Task: estimate the r²SCAN result for an O atom (bonded to 1 In, 1 Ga and 1 Zn; 3.74 Å from the defect) at interstitial H (charge +1; as a hydroxyl; nearest metals Zn at 2.4 Å, Ga at 2.5 Å, Ga at 2.5 Å, In at 2.6 Å and In at 3.0 Å) in low-density a-InGaZnO₄ model with ρ = 5.53 g·cm⁻³ (remark: not checked against measurements; a learned potential made the glass; without the cell's charged background, about 0.2 eV higher per unit of positive charge; with the core hole its sign may differ).
Answer: initial-state oxygen 1s core-electron binding energy minus its mean value in the film without defects 0.26 eV and initial-state oxygen 1s core-electron binding energy minus that of the same atom without the defect 0.01 eV